Simulation summary

HSE06 run on hexagonal AlZr4AsN2 in P-6m2 finished: computed band gap = 0.0 eV
MACE-MPA-0 (machine-learned potential) run on Ga2AlSb3 in P3m1 finished: lowest optical phonon at the zone centre (negative if imaginary) = 29.79 cm⁻¹
r²SCAN run on trigonal Pb2SnSSe2 in P-3m1 (remark: doubtful: the gap is so narrow that the bands may be inverted) finished: hole mass (harmonic mean over directions) = 0.099 m_e
PBEsol run on tetragonal CoMgB in P4/nmm finished: resistivity times mean free path, ρλ (in the basal plane) = 16.52 10⁻¹⁶ Ω m², resistivity times mean free path, ρλ (along c) = 27.78 10⁻¹⁶ Ω m², Poisson's ratio (Hill average) = 0.201, longitudinal speed of sound in a polycrystal = 6.871 km/s, transverse speed of sound in a polycrystal = 4.202 km/s, elastic Debye temperature = 613.3 K
Stillinger-Weber (force field) run on rhombohedral ordered HgS0.2Se0.2Te0.6 in R3m, ε_[0001] = +1%, uniaxial finished: lowest optical phonon at the zone centre (negative if imaginary) = 22.75 cm⁻¹
AM05 run on rhombohedral KBrF6 in R-3m (remark: doubtful: it includes the strain energy of another functional's geometry) finished: energy of formation = -1.5 eV per atom
rSCAN run on L12 LaSn3 in Pm-3m (remark: doubtful) finished: density of states within about 0.2 eV of the Fermi level = 0.565 states/eV per atom
HSE06 run on tetragonal PdLaGe2Si in I4mm, -2% equibiaxial strain in (100) (remark: without LO-TO splitting) finished: top optical phonon = 357 cm⁻¹
r²SCAN run on RuRhSn4 in I422 finished: density = 9.574 g/cm³, mean distance to the nearest neighbour = 2.796 Å, mean distance from Ru to its 10 nearest neighbours = 2.810 Å, mean distance from Rh to its 10 nearest neighbours = 2.810 Å
r²SCAN run on monoclinic ordered Hf0.5Zr0.5TaSe4 in C2/m finished: density of states within about 0.4 eV of the Fermi level = 0.350 states/eV per atom
LAK run on monoclinic PbLi2Br4 in C2/m finished: hole mass (harmonic mean over directions) = 1.058 m_e
HISS+SOC run on orthorhombic Y2Si3 in Imm2 finished: volume = 21 Å³ per atom
r²SCAN+D3(BJ) run on rhombohedral Sb2Se2Te in R-3m, uniaxial [11-20] strain of -3%, laterally clamped (remark: without LO-TO splitting) finished: top optical phonon = 204 cm⁻¹
PBEsol run on tetragonal BiNi6V in P4/mmm, -1% equibiaxial strain in (001) (remark: without LO-TO splitting) finished: top optical phonon = 290 cm⁻¹
PBEsol run on tetragonal ZnCu2Br4 in I-42m (remark: doubtful) finished: mean electronic relative permittivity = 4.888, long-wavelength refractive index (mean over directions) = 2.211
HSE06 run on orthorhombic Al3Fe3PtRu2Ti3 in Imm2 finished: volume = 13 Å³ per atom
HSE06 run on C15 Cr2Nb, ε_[110] = -2.4%, uniaxial (remark: without LO-TO splitting) finished: top optical phonon = 420 cm⁻¹
HSE06 run on tetragonal AlAuPd2 in P4/mmm finished: energy of formation = -0.8 eV per atom
Stillinger-Weber (force field) run on rhombohedral ordered CdS0.2Se0.6Te0.2 in R3m, ε_[11-20] = +1.2%, uniaxial finished: volume = 28 Å³ per atom
MACE-MPA-0 (machine-learned potential) run on tetragonal ZnRh4Mg2Si in P4/mmm finished: energy of formation = -0.7 eV per atom
PBEsol run on tetragonal ordered Ga0.2Al0.8Sb in I-4 finished: bulk modulus = 53 GPa
HSE06+D3(BJ) run on trigonal SnHfS3Te in P3m1 finished: energy of formation = -1.1 eV per atom
PBE0-1/3 run on SrMg5N2Sb2 in I4/mmm finished: computed band gap = 1.8 eV
HSE06 run on tetragonal Au5AgPt2 in I4/mmm finished: volume = 17 Å³ per atom